DFT-r2SCAN run on NbMoS4 [P-6m2], As substituting for S (next to 3 Nb), 1 in 16 finished: DOS within ~0.4 eV of E_F = 0.381 states/eV per atom
DFT-PBE run on ZrPtGe2 [Pmn21] finished: DOS within ~0.4 eV of E_F = 0.370 states/eV per atom
DFT-PBEsol run on ThCr2Si2-type BaRh2As2, substitutional Sr impurity at the Ba site, 1-in-5 replacement finished: DOS within ~0.4 eV of E_F = 0.643 states/eV per atom
DFT-PBEsol run on IrPtO4 [P-421m] finished: DOS within ~0.4 eV of E_F = 0.553 states/eV per atom
DFT (LDA) run on Pt3TeSe5 [P3m1], substitutional Cl impurity at the Se site (site 4 of 5), 20% Cl-doped finished: DOS within ~0.4 eV of E_F = 0.452 states/eV per atom
SCAN run on B2 IrAl [Pm-3m] (remark: doubtful) finished: DOS within ~0.4 eV of E_F = 0.219 states/eV per atom
rSCAN run on C15 YIr2 [Fd-3m] (remark: doubtful: the average over energy may be far from the value at the Fermi level itself, and can even change the other way) finished: DOS within ~0.4 eV of E_F = 0.716 states/eV per atom
DFT-PBEsol run on ScTaC2 [R-3m] finished: DOS within ~0.4 eV of E_F = 0.160 states/eV per atom
PBE+D3(BJ) run on Pt3TeS3Se2 [Cm], neutral Se-on-S antisite (site 1 of 3), periodic cell with 27 atoms (remark: doubtful) finished: DOS within ~0.4 eV of E_F = 0.245 states/eV per atom
DFT-PBE run on Fe [I4/mmm], neutral Fe vacancy, periodic cell with 32 atoms finished: DOS within ~0.4 eV of E_F = 1.292 states/eV per atom, spin polarization near the Fermi level = -0.01 %, net μ_spin per cell = 2.509 μB, largest on-site spin moment = 2.063 μB
DFT-PBEsol run on HfSnSe2Te2, freestanding sheet finished: DOS within ~0.4 eV of E_F = 0.264 states/eV per atom
DFT-PBE run on TiMoCo2Si2 [Pmn21] finished: DOS within ~0.4 eV of E_F = 0.661 states/eV per atom
DFT-r2SCAN run on Hf2SeTe3 [P3m1], Bi substituting for Te (site 3 of 3), 1 in 12 finished: DOS within ~0.4 eV of E_F = 0.356 states/eV per atom
DFT-r2SCAN run on Co2ZrSi2 [I4/mmm] finished: DOS within ~0.4 eV of E_F = 0.489 states/eV per atom
DFT-PBE run on W2MoN3 [Pmn21] finished: DOS within ~0.4 eV of E_F = 0.544 states/eV per atom
DFT-PBE run on HfTiN2 [P4/mmm], Zr substituting for Hf, 25% Zr finished: DOS within ~0.4 eV of E_F = 0.419 states/eV per atom
DFT (LDA) run on NbWSe3Te [P3m1] (remark: doubtful) finished: DOS within ~0.4 eV of E_F = 0.446 states/eV per atom
DFT-PBE run on Co2NiSi6 [P-3m1] finished: DOS within ~0.4 eV of E_F = 0.232 states/eV per atom
DFT-PBE run on FeCoPtPdNi8 [Pm] finished: DOS within ~0.4 eV of E_F = 1.265 states/eV per atom, spin polarization near the Fermi level = -62.48 %, largest on-site spin moment = 2.939 μB, mixing energy relative to Fe2PtPdNi8 and Co2PtPdNi8 in the Pm structure = 0.385 meV/atom
r2SCAN+rVV10+SOC run on WNbSe2Te2 [P3m1] (remark: doubtful: the average over energy may be far from the value at the Fermi level itself, and can even change the other way) finished: DOS within ~0.4 eV of E_F = 0.433 states/eV per atom
DFT-PBEsol run on In3SbBi2 [P3m1], substitutional Ge impurity at the In site (next to 1 Bi and 3 Sb), 8.33% Ge-doped finished: DOS within ~0.4 eV of E_F = 0.159 states/eV per atom
GFN1-xTB (tight binding) run on MoNbS2Se2 [P-6m2] finished: DOS within ~0.4 eV of E_F = 0.535 states/eV per atom
DFT-r2SCAN run on Al3Cu [Pm-3m] finished: DOS within ~0.4 eV of E_F = 0.346 states/eV per atom
DFT-PBEsol run on WMoC2 [Pmm2], P substituting for C (next to 4 Mo and 2 W), 6.25% P finished: DOS within ~0.4 eV of E_F = 0.178 states/eV per atom